Relaxed structures from a DFT study of an O vacancy near the interface of HfO2 on GaN(0001)

They can include metastable forms and reference structures, such as a clean host or a free molecule. Learned potentials proposed many of the starting structures, and made any amorphous part.

A periodic cell (Ga75H4Hf36N75O72, charge -2), relaxed in r2SCAN:
262
Lattice="11.4785 0 0 -0.4415 11.47 0 0.3635 -0.1144 23.3649" pbc="T T T"
N 6.736 0.437 0.07
N 8.934 2.633 0.108
N 5.761 3.426 0.111
N 10.276 7.885 0.081
N 1.009 10.289 0.095
N 0.602 1.666 0.168
N 2.574 4.016 0.187
N 10.977 4.748 0.209
N 4.894 6.415 0.16
N 1.868 7.066 0.176
N 7.024 8.648 0.202
N 4.177 9.371 0.2
N 3.668 1.019 0.317
N 8.017 5.655 0.273
N 9.351 10.961 0.298
Ga 0.572 8.459 0.68
Ga 8.85 9.097 0.683
Ga 2.811 10.628 0.731
Ga 8.495 0.872 0.779
Ga 5.401 1.658 0.836
Ga 10.72 2.948 0.822
Ga 7.535 3.815 0.791
Ga 4.367 4.611 0.753
Ga 1.264 5.31 0.825
Ga 9.842 6.139 0.831
Ga 5.857 10.091 0.819
Ga 2.27 2.244 0.922
Ga 3.568 7.646 0.908
Ga -0.309 11.439 0.945
Ga 6.645 6.882 0.951
N 8.487 0.784 2.747
N 0.531 8.423 2.703
N 8.906 9.164 2.704
N 2.751 10.697 2.738
N 5.395 1.562 2.781
N 10.693 3.024 2.801
N 7.588 3.841 2.766
N 4.458 4.604 2.751
N 1.37 5.35 2.792
N 9.789 6.131 2.791
N 3.597 7.653 2.837
N 5.845 9.998 2.783
N 2.29 2.279 2.851
N 6.684 6.881 2.856
N -0.354 11.449 2.852
Ga 6.729 0.295 3.413
Ga 3.633 1 3.406
Ga 8.918 2.558 3.41
Ga 5.809 3.355 3.395
Ga 2.709 4.088 3.418
Ga 11.096 4.826 3.417
Ga 8.037 5.613 3.437
Ga 4.907 6.363 3.438
Ga 1.812 7.137 3.407
Ga 10.244 7.925 3.377
Ga 7.157 8.694 3.398
Ga 4.077 9.45 3.4
Ga 1 10.171 3.407
Ga 9.335 10.936 3.395
Ga 0.521 1.771 3.466
N 6.729 0.258 5.358
N 3.629 1.008 5.355
N 0.524 1.779 5.404
N 8.926 2.546 5.374
N 5.828 3.325 5.35
N 2.726 4.082 5.376
N 11.113 4.835 5.382
N 8.037 5.612 5.387
N 4.935 6.374 5.381
N 1.835 7.131 5.371
N 10.24 7.907 5.352
N 7.16 8.671 5.358
N 4.071 9.428 5.359
N 0.978 10.184 5.369
N 9.356 10.947 5.354
Ga 11.562 -0.012 6.006
Ga 8.491 0.755 6.008
Ga 5.398 1.526 5.971
Ga 2.301 2.284 5.993
Ga 10.687 3.058 6.042
Ga 7.599 3.821 5.999
Ga 4.498 4.59 5.997
Ga 1.397 5.348 6.022
Ga 9.807 6.125 6.017
Ga 6.704 6.893 6.007
Ga 3.605 7.648 6.001
Ga 0.518 8.405 6.015
Ga 8.919 9.173 6.02
Ga 5.836 9.94 5.996
Ga 2.746 10.696 5.998
N 5.413 1.502 7.903
N 2.312 2.277 7.933
N 7.616 3.81 7.945
N 4.517 4.584 7.934
N 5.836 9.924 7.942
N 2.745 10.692 7.941
N 11.567 0.005 7.958
N 8.502 0.738 7.955
N 10.709 3.056 8.009
N 1.405 5.338 7.987
N 9.81 6.116 7.978
N 6.703 6.891 7.959
N 3.606 7.635 7.957
N 0.515 8.397 7.968
N 8.923 9.176 7.976
Ga 5.833 3.281 8.534
Ga 6.728 0.232 8.584
Ga 3.652 1.016 8.559
Ga 0.573 1.769 8.638
Ga 8.932 2.516 8.59
Ga 2.76 4.05 8.567
Ga 8.029 5.612 8.579
Ga 4.936 6.366 8.603
Ga 1.844 7.13 8.61
Ga 10.226 7.901 8.647
Ga 7.158 8.672 8.637
Ga 4.073 9.419 8.586
Ga 0.968 10.195 8.568
Ga 11.118 4.848 8.665
Ga 9.384 10.948 8.655
N 5.84 3.253 10.447
N 6.75 0.211 10.514
N 3.688 1.013 10.474
N 8.939 2.498 10.54
N 2.803 4.031 10.491
N 8.009 5.605 10.513
N 4.063 9.412 10.529
N 0.966 10.2 10.492
N 0.622 1.781 10.611
N 4.915 6.36 10.562
N 1.823 7.116 10.581
N 10.217 7.901 10.596
N 7.154 8.677 10.581
N 9.415 10.956 10.611
N 11.125 4.848 10.678
Ga 7.581 3.795 11.021
Ga 4.566 4.53 11.139
Ga 1.5 5.269 11.136
Ga 0.501 8.454 11.131
Ga 2.743 10.716 11.065
Ga 8.481 0.701 11.199
Ga 5.448 1.492 11.181
Ga 2.433 2.272 11.245
Ga 10.709 3.012 11.158
Ga 6.703 6.897 11.176
Ga 3.592 7.655 11.187
Ga 5.807 9.946 11.241
Ga 11.627 -0.008 11.28
Ga 9.726 6.138 11.29
Ga 8.909 9.179 11.349
O 7.504 3.732 12.847
O 2.525 11.004 12.836
O 2.096 5.234 12.922
H 8.86 9.29 12.897
O 5.531 1.216 12.98
O 10.547 2.712 12.995
O 4.889 4.266 12.952
O 9.24 6.354 13.033
O 6.433 6.886 13.007
O 0.648 8.604 12.995
O 0.355 0.024 13.134
O 8.338 0.673 13.091
O 2.876 2.413 13.051
O 3.387 7.853 13.054
O 5.676 9.929 13.074
Hf 1.533 6.987 13.882
Hf 8.757 2.568 13.976
Hf 3.983 0.787 14.1
Hf 6.493 5.086 14.132
Hf 5.096 7.975 14.207
Hf 0.384 1.721 14.294
Hf 3.367 4.21 14.297
Hf 1.264 10.164 14.352
Hf 6.864 11.065 14.529
O 11.383 5.98 14.601
O 4.714 6.051 14.638
O 8.476 4.358 14.985
Hf 9.366 6.271 14.981
O 6.722 9.029 14.966
O 2.016 0.772 15.134
O 1.471 3.293 15.084
O 3.161 10.349 15.1
O 2.387 5.804 15.384
O 4.091 2.445 15.452
O 1.482 8.22 15.469
O 5.612 0.303 15.557
O 7.71 1.766 15.551
O 7.358 6.548 15.712
O 5.913 4.12 15.806
O -0.111 10.12 15.809
O 8.477 10.685 15.817
Hf 0.633 4.81 16.183
O 9.657 7.956 16.247
O 4.266 8.28 16.18
Hf 10.557 0.112 16.617
Hf 5.997 2.196 16.707
O 9.951 5.259 16.693
Hf 7.694 8.655 16.654
Hf 4.221 10.292 16.825
Hf 2.545 2.039 16.883
Hf 9.261 3.223 16.853
Hf 2.906 7.003 17.002
O 2.383 4.121 17.231
Hf 0.01 8.551 17.155
O 6.238 10.054 17.189
Hf 6.528 5.443 17.45
O 4.494 5.745 17.354
O 0.714 6.483 17.402
O 0.848 1.298 17.584
O 7.395 3.457 17.611
O 3.528 0.352 17.683
O 11.248 3.714 17.662
O 9.778 1.533 17.892
O 2.062 8.805 17.877
O 6.732 7.466 18.064
O 4.263 2.64 18.207
O 10.746 10.165 18.196
O 6.132 0.86 18.356
O 8.257 9.454 18.636
Hf 10.382 5.575 18.718
O 8.411 5.8 18.676
Hf 3.623 4.543 18.832
O 4.431 9.863 18.892
O 2.92 6.567 19.135
O 10.583 7.587 19.092
Hf 11.484 2.334 19.18
Hf 6.446 10.485 19.157
O 5.723 4.751 19.263
O 1.86 3.257 19.515
Hf 4.358 0.921 19.6
O 10.015 3.775 19.668
Hf 2.868 8.867 19.704
Hf 7.936 7.491 19.762
Hf 9.713 10.411 19.891
O 11.433 0.558 20.25
O 8.419 0.131 20.366
O 2.428 10.693 20.37
O 6.52 8.9 20.485
O 5.525 2.384 20.745
O 5.788 -0.046 20.767
O 1.423 7.954 20.91
O 3.787 4.642 21.004
O 9.869 5.96 21.024
O 9.106 8.695 20.969
Hf 6.055 4.307 21.145
O 4.058 7.891 21.079
O 2.834 1.537 21.15
O 1.137 5.254 21.19
O 6.843 6.39 21.178
Hf 10.902 7.755 21.246
O 11.209 9.831 21.203
O 11.485 2.805 21.348
O 7.885 3.379 21.267
Hf 7.141 1.274 21.449
Hf 1.451 -0.066 21.539
Hf 2.659 6.41 21.457
Hf 1.931 3.36 21.565
Hf 9.901 3.986 21.665
Hf 5.788 8 22.056
H 8.253 5.779 22.649
H 9.799 10.859 22.648
H 3.98 1.027 22.667

A periodic cell (Ga75H4Hf36N75O72, charge -1, net moment 1 μB), relaxed in r2SCAN:
262
Lattice="11.4785 0 0 -0.4415 11.47 0 0.3635 -0.1144 23.3649" pbc="T T T"
N 8.919 2.615 0.026
N 5.772 3.414 0.049
N 6.719 0.431 0.061
N 0.572 1.618 0.123
N 2.557 4.004 0.123
N 10.943 4.74 0.126
N 4.876 6.405 0.11
N 10.257 7.881 0.073
N 0.987 10.275 0.099
N 8.002 5.654 0.249
N 1.843 7.054 0.171
N 7.005 8.646 0.195
N 4.162 9.36 0.198
N 3.652 1.003 0.305
N 9.327 10.942 0.296
Ga 4.362 4.591 0.725
Ga 0.552 8.45 0.708
Ga 8.824 9.089 0.707
Ga 2.792 10.613 0.745
Ga 8.48 0.861 0.774
Ga 5.386 1.649 0.833
Ga 10.7 2.927 0.776
Ga 7.543 3.804 0.767
Ga 1.236 5.285 0.8
Ga 9.821 6.125 0.823
Ga 5.841 10.092 0.837
Ga 2.236 2.225 0.883
Ga 6.63 6.87 0.945
Ga 3.553 7.628 0.915
Ga -0.342 11.415 0.961
N 8.464 0.767 2.737
N 7.569 3.819 2.739
N 4.438 4.58 2.716
N 0.507 8.4 2.705
N 8.881 9.141 2.708
N 2.728 10.675 2.738
N 5.371 1.546 2.769
N 2.262 2.258 2.815
N 10.669 3.004 2.759
N 1.344 5.322 2.76
N 9.768 6.107 2.773
N 6.66 6.859 2.845
N 3.575 7.627 2.832
N 5.823 9.979 2.787
N -0.38 11.426 2.859
Ga 6.705 0.28 3.418
Ga 3.606 0.984 3.402
Ga 8.898 2.539 3.405
Ga 5.791 3.335 3.39
Ga 2.687 4.062 3.401
Ga 11.073 4.8 3.41
Ga 8.014 5.588 3.433
Ga 4.886 6.335 3.438
Ga 1.788 7.108 3.407
Ga 10.219 7.899 3.385
Ga 7.131 8.67 3.411
Ga 4.053 9.427 3.408
Ga 0.977 10.149 3.417
Ga 9.307 10.915 3.404
Ga 0.495 1.755 3.457
N 5.801 3.298 5.346
N 6.699 0.232 5.364
N 3.601 0.98 5.356
N 0.494 1.752 5.399
N 8.896 2.519 5.37
N 2.7 4.051 5.361
N 11.087 4.805 5.374
N 8.008 5.581 5.385
N 4.909 6.34 5.38
N 1.809 7.099 5.37
N 10.211 7.876 5.355
N 7.13 8.637 5.369
N 4.045 9.396 5.363
N 0.949 10.151 5.374
N 9.324 10.915 5.361
Ga 8.462 0.727 6.013
Ga 5.371 1.502 5.979
Ga 2.272 2.256 5.992
Ga 10.655 3.032 6.041
Ga 7.568 3.792 6.005
Ga 4.468 4.558 5.998
Ga 1.372 5.315 6.02
Ga 9.778 6.093 6.017
Ga 6.675 6.859 6.021
Ga 3.58 7.615 6.005
Ga 0.489 8.371 6.022
Ga 8.89 9.139 6.03
Ga 5.808 9.911 6.002
Ga 2.718 10.662 5.998
Ga 11.091 11.426 6.003
N 5.384 1.475 7.925
N 2.276 2.239 7.945
N 4.476 4.546 7.942
N 2.714 10.644 7.946
N 11.532 -0.039 7.963
N 8.469 0.7 7.969
N 10.665 3.027 8.017
N 7.574 3.775 7.963
N 1.379 5.301 7.993
N 9.775 6.08 7.983
N 6.669 6.85 7.986
N 3.582 7.598 7.966
N 0.478 8.36 7.984
N 8.889 9.135 7.994
N 5.804 9.891 7.953
Ga 3.619 0.962 8.541
Ga 6.698 0.191 8.591
Ga 0.522 1.729 8.61
Ga 8.887 2.479 8.594
Ga 5.79 3.262 8.559
Ga 2.727 4.016 8.581
Ga 8.004 5.572 8.594
Ga 4.896 6.319 8.62
Ga 1.819 7.096 8.61
Ga 7.122 8.639 8.648
Ga 4.048 9.378 8.599
Ga 0.938 10.156 8.574
Ga 11.091 4.825 8.664
Ga 10.189 7.854 8.662
Ga 9.349 10.905 8.658
N 6.715 0.165 10.54
N 3.654 0.936 10.47
N 5.785 3.242 10.493
N 2.762 3.97 10.526
N 7.984 5.556 10.545
N 0.934 10.157 10.517
N 0.547 1.729 10.6
N 8.885 2.445 10.568
N 4.87 6.301 10.593
N 1.804 7.088 10.581
N 10.175 7.84 10.632
N 7.115 8.644 10.606
N 4.047 9.369 10.553
N 9.376 10.901 10.634
N 11.095 4.828 10.688
Ga 7.538 3.751 11.047
Ga 5.411 1.46 11.131
Ga 2.37 2.188 11.12
Ga 10.653 3.003 11.1
Ga 6.662 6.852 11.139
Ga 0.468 8.395 11.118
Ga 2.714 10.646 11.094
Ga 8.444 0.639 11.213
Ga 4.493 4.495 11.247
Ga 1.475 5.247 11.17
Ga 3.568 7.614 11.206
Ga 9.69 6.084 11.345
Ga 5.775 9.909 11.29
Ga 11.138 11.408 11.271
Ga 8.873 9.124 11.368
O 5.466 1.268 12.946
O 7.516 3.65 12.901
O 2.14 5.301 12.908
H 8.858 9.212 12.92
O 2.604 10.794 12.919
O 2.535 1.994 13.007
O 10.547 2.763 12.979
O 6.441 6.833 12.985
O 0.625 8.548 12.999
O 4.803 4.226 13.083
O 9.198 6.177 13.139
O 3.427 7.851 13.095
O 0.397 0.037 13.15
O 8.334 0.571 13.157
O 5.659 9.908 13.156
Hf 0.697 1.982 13.932
Hf 1.598 6.959 13.857
Hf 3.987 0.77 14.04
Hf 8.771 2.424 13.967
Hf 6.587 5.088 14.106
Hf 5.189 8.034 14.179
Hf 1.154 10.095 14.307
O 11.456 5.927 14.673
O 4.855 6.119 14.731
Hf 6.968 11.028 14.733
Hf 3.671 4.37 14.766
O 1.604 3.541 14.865
O 6.883 8.935 14.993
O 8.686 4.129 15.077
Hf 9.473 6.083 15.061
O 2.477 5.966 15.433
O 2.794 10.716 15.357
O 5.571 0.312 15.513
O 3.879 2.286 15.528
O 1.461 8.254 15.494
O 1.227 0.964 15.555
O 7.721 1.677 15.595
O 5.709 4.028 15.686
O 7.453 6.276 15.668
O 11.23 10.031 15.743
O 8.611 10.674 15.913
O 4.222 8.479 16.05
Hf 0.778 4.806 16.239
O 9.7 7.782 16.338
Hf 11.043 0.246 16.683
Hf 5.918 2.169 16.728
Hf 7.892 8.832 16.684
O 10.159 4.982 16.837
Hf 4.167 10.416 16.843
Hf 9.28 3.048 16.928
Hf 2.951 7.185 17.005
Hf 2.398 2.111 17.106
O 2.642 4.223 17.072
O 6.263 10.172 17.098
O 0.264 3.128 17.247
Hf 0.016 8.551 17.169
O 4.592 5.902 17.325
Hf 6.593 5.529 17.44
O 7.389 3.487 17.506
O 0.72 6.477 17.47
O 3.563 0.48 17.802
O 2.026 8.895 17.901
O 1.02 0.898 18.041
O 9.87 1.411 17.988
O 6.807 7.55 17.963
O 4.371 2.753 18.199
O 10.659 10.188 18.153
O 6.147 0.895 18.35
O 8.427 5.895 18.662
O 8.222 9.538 18.677
Hf 3.749 4.677 18.799
Hf 10.381 5.763 18.752
O 4.449 9.827 18.827
O 2.98 6.661 19.073
O 10.618 7.734 19.103
Hf 6.416 10.54 19.129
Hf 11.545 2.28 19.205
O 1.986 3.205 19.333
O 5.788 4.841 19.261
O 10.159 3.822 19.402
Hf 4.369 1.052 19.667
Hf 2.868 8.936 19.737
Hf 7.874 7.594 19.761
Hf 9.697 10.474 19.909
O 8.392 0.163 20.381
O 11.335 0.615 20.412
O 6.467 8.94 20.476
O 2.465 10.728 20.454
O 5.572 2.462 20.73
O 5.777 0.014 20.753
O 9.969 5.962 20.943
O 1.426 7.966 20.913
O 3.829 4.694 20.96
O 1.224 5.269 21.047
O 9.092 8.733 20.969
O 2.849 1.581 21.143
O 4.053 7.925 21.069
O 7.957 3.457 21.18
Hf 6.124 4.376 21.168
O 6.872 6.442 21.171
O 11.224 9.861 21.177
O 11.576 2.907 21.254
Hf 10.906 7.829 21.284
Hf 7.152 1.315 21.478
Hf 2.051 3.436 21.472
Hf 2.678 6.467 21.491
Hf 1.442 -0.038 21.603
Hf 9.968 4.007 21.584
Hf 5.774 8.039 22.09
H 8.245 5.782 22.625
H 9.775 10.847 22.648
H 3.986 0.99 22.653

A periodic cell (Ga75H4Hf36N75O72, charge +1, net moment 1 μB), relaxed in r2SCAN:
262
Lattice="11.4785 0 0 -0.4415 11.47 0 0.3635 -0.1144 23.3649" pbc="T T T"
N 8.912 2.623 0.036
N 6.708 0.435 0.072
N 0.561 1.625 0.125
N 5.765 3.412 0.057
N 2.549 4.009 0.116
N 10.94 4.737 0.131
N 4.87 6.406 0.106
N 10.247 7.887 0.084
N 0.979 10.277 0.106
N 1.832 7.058 0.166
N 6.997 8.652 0.194
N 4.154 9.364 0.201
N 3.642 1.007 0.307
N 7.994 5.656 0.252
N 9.319 10.949 0.306
Ga 4.355 4.593 0.724
Ga 0.545 8.453 0.712
Ga 8.814 9.096 0.712
Ga 2.786 10.616 0.747
Ga 8.47 0.863 0.78
Ga 5.375 1.65 0.841
Ga 10.698 2.93 0.788
Ga 7.531 3.81 0.776
Ga 1.232 5.29 0.801
Ga 9.816 6.125 0.822
Ga 5.833 10.094 0.84
Ga 2.228 2.23 0.881
Ga 6.621 6.876 0.94
Ga 3.546 7.63 0.909
Ga -0.35 11.42 0.966
N 8.457 0.772 2.742
N 7.563 3.822 2.745
N 4.431 4.583 2.717
N 0.502 8.403 2.708
N 8.875 9.145 2.712
N 2.722 10.679 2.74
N 5.364 1.549 2.776
N 2.256 2.263 2.814
N 10.662 3.007 2.766
N 1.339 5.325 2.761
N 9.763 6.109 2.775
N 6.654 6.862 2.841
N 3.57 7.629 2.827
N 5.817 9.982 2.79
N -0.385 11.431 2.863
Ga 6.699 0.283 3.419
Ga 3.599 0.987 3.401
Ga 8.891 2.542 3.409
Ga 5.784 3.339 3.39
Ga 2.681 4.065 3.4
Ga 11.068 4.804 3.409
Ga 8.008 5.594 3.431
Ga 4.88 6.339 3.433
Ga 1.784 7.111 3.402
Ga 10.213 7.902 3.382
Ga 7.125 8.672 3.408
Ga 4.048 9.429 3.403
Ga 0.971 10.153 3.415
Ga 9.301 10.92 3.404
Ga 0.49 1.759 3.458
N 5.797 3.304 5.347
N 6.695 0.238 5.365
N 3.597 0.985 5.355
N 0.488 1.757 5.401
N 8.89 2.524 5.374
N 2.695 4.055 5.361
N 11.08 4.808 5.374
N 8.003 5.586 5.385
N 4.905 6.345 5.377
N 1.804 7.103 5.366
N 10.206 7.878 5.353
N 7.125 8.641 5.366
N 4.041 9.399 5.357
N 0.945 10.155 5.371
N 9.318 10.921 5.361
Ga 8.458 0.732 6.013
Ga 5.367 1.508 5.974
Ga 2.268 2.259 5.986
Ga 10.649 3.036 6.04
Ga 7.563 3.797 6.005
Ga 4.464 4.563 5.993
Ga 1.366 5.32 6.012
Ga 9.773 6.097 6.014
Ga 6.67 6.864 6.015
Ga 3.575 7.62 5.996
Ga 0.484 8.375 6.014
Ga 8.885 9.143 6.022
Ga 5.803 9.915 5.994
Ga 2.715 10.665 5.99
Ga 11.087 11.429 5.997
N 5.384 1.483 7.921
N 2.273 2.24 7.939
N 4.474 4.55 7.937
N 5.802 9.896 7.944
N 2.714 10.647 7.938
N 11.532 -0.038 7.956
N 8.468 0.708 7.971
N 10.658 3.028 8.02
N 7.572 3.78 7.965
N 1.371 5.306 7.983
N 9.771 6.08 7.982
N 6.667 6.856 7.981
N 3.577 7.603 7.957
N 0.476 8.362 7.974
N 8.888 9.137 7.984
Ga 3.62 0.963 8.528
Ga 6.694 0.195 8.582
Ga 0.518 1.729 8.599
Ga 8.881 2.485 8.599
Ga 5.789 3.268 8.557
Ga 2.72 4.022 8.559
Ga 7.998 5.578 8.59
Ga 4.892 6.327 8.606
Ga 1.815 7.1 8.599
Ga 7.12 8.648 8.636
Ga 4.047 9.382 8.589
Ga 0.938 10.157 8.562
Ga 9.35 10.906 8.645
Ga 11.087 4.825 8.658
Ga 10.188 7.858 8.65
N 6.712 0.171 10.53
N 3.66 0.938 10.459
N 5.786 3.255 10.498
N 2.746 3.978 10.501
N 7.976 5.567 10.547
N 4.05 9.374 10.544
N 0.939 10.157 10.504
N 0.546 1.728 10.591
N 8.873 2.457 10.59
N 4.864 6.31 10.578
N 1.799 7.089 10.568
N 10.178 7.842 10.617
N 7.114 8.659 10.594
N 9.379 10.901 10.617
N 11.09 4.819 10.684
Ga 5.413 1.466 11.126
Ga 2.373 2.192 11.079
Ga 10.654 2.994 11.105
Ga 7.532 3.772 11.057
Ga 6.653 6.873 11.12
Ga 0.468 8.399 11.111
Ga 2.714 10.648 11.084
Ga 8.445 0.629 11.194
Ga 4.47 4.504 11.209
Ga 1.466 5.253 11.158
Ga 3.562 7.621 11.194
Ga 9.694 6.09 11.329
Ga 5.774 9.918 11.281
Ga 11.141 11.4 11.256
Ga 8.877 9.125 11.358
O 5.499 1.305 12.944
O 2.118 5.302 12.9
H 8.862 9.197 12.908
O 2.619 10.795 12.911
O 2.559 2.007 12.972
O 10.551 2.665 12.979
O 7.504 3.706 12.959
O 6.41 6.896 12.969
O 0.624 8.543 12.992
O 0.417 0.011 13.128
O 8.344 0.542 13.128
O 4.721 4.241 13.05
O 9.236 6.153 13.121
O 3.419 7.874 13.076
O 5.653 9.947 13.164
Hf 0.76 1.963 13.873
Hf 8.71 2.435 13.901
Hf 1.602 6.966 13.858
Hf 4.013 0.76 14.022
Hf 6.406 5.147 14.043
Hf 5.161 8.094 14.18
Hf 1.159 10.089 14.303
Hf 3.575 4.336 14.749
O -0.004 5.953 14.699
O 4.792 6.166 14.72
Hf 6.958 11.042 14.704
O 1.534 3.564 14.838
Hf 9.495 6.051 15.039
O 6.905 8.921 15.005
O 9.256 3.918 15.114
O 2.46 5.956 15.443
O 2.788 10.742 15.356
O 5.571 0.341 15.502
O 1.161 0.979 15.536
O 7.727 1.689 15.531
O 3.789 2.255 15.495
O 1.486 8.259 15.487
O 5.617 3.979 15.617
O 7.495 5.968 15.602
O 11.244 10.014 15.747
O 8.638 10.739 15.879
O 4.225 8.512 16.044
Hf 0.749 4.827 16.266
O 9.677 7.788 16.289
Hf 11.039 0.207 16.71
Hf 5.911 2.191 16.704
Hf 7.957 8.938 16.681
Hf 4.17 10.438 16.845
O 10.152 5.089 16.944
Hf 9.333 3.102 17.038
Hf 2.955 7.198 16.996
Hf 2.397 2.09 17.114
O 2.613 4.202 17.054
O 6.274 10.214 17.085
O 0.163 3.099 17.177
Hf 0.018 8.525 17.166
O 4.601 5.897 17.309
O 7.406 3.517 17.447
Hf 6.604 5.541 17.455
O 0.758 6.501 17.483
O 3.557 0.488 17.81
O 6.886 7.55 17.859
O 2.019 8.907 17.896
O 1.012 0.889 18.037
O 9.858 1.366 18.001
O 4.37 2.766 18.165
O 10.643 10.166 18.154
O 6.141 0.925 18.343
O 8.207 9.576 18.688
Hf 3.745 4.684 18.779
Hf 10.364 5.766 18.836
O 8.397 5.876 18.758
O 4.448 9.836 18.814
O 3.002 6.675 19.056
O 10.582 7.739 19.11
Hf 6.404 10.577 19.128
Hf 11.537 2.263 19.208
O 5.784 4.828 19.249
O 1.963 3.182 19.293
O 10.098 3.763 19.352
Hf 4.363 1.074 19.675
Hf 7.854 7.628 19.741
Hf 2.864 8.945 19.73
Hf 9.684 10.488 19.925
O 8.382 0.175 20.404
O 11.336 0.617 20.419
O 6.435 8.946 20.448
O 2.461 10.731 20.46
O 5.552 2.475 20.735
O 5.763 0.028 20.751
O 3.825 4.695 20.944
O 1.408 7.965 20.895
O 1.237 5.264 20.99
O 10.002 5.929 20.997
O 9.073 8.733 20.97
O 2.837 1.593 21.137
O 4.037 7.933 21.073
O 11.563 2.924 21.236
O 7.936 3.45 21.188
Hf 6.109 4.393 21.163
O 6.855 6.461 21.16
O 11.205 9.87 21.197
Hf 10.891 7.842 21.301
Hf 7.135 1.329 21.493
Hf 2.045 3.445 21.465
Hf 2.666 6.476 21.481
Hf 1.444 -0.04 21.615
Hf 9.94 3.975 21.614
Hf 5.767 8.047 22.08
H 8.242 5.783 22.627
H 3.985 0.994 22.655
H 9.771 10.856 22.658
